Simulation summary

1. amorphous InGaZnO4 of low density (4.75 g/cm³), Zn atom (bonded to 4 O; 2.56 Å from the defect) at interstitial H (charge -1; as a hydroxyl; nearest metals Zn at 2.6 Å, In at 2.8 Å, In at 2.8 Å, Zn at 2.9 Å and Zn at 3.1 Å): r2SCAN meta-GGA (remark: such values missed their lab check; a learned potential made the glass; it may ionize in a larger cell; metals trap two of the electrons, and in HSE06 such forms are almost never as stable as charge +1) ⁶⁷Zn NQCC (C_Q) -16.5 MHz, electric field gradient asymmetry parameter 0.47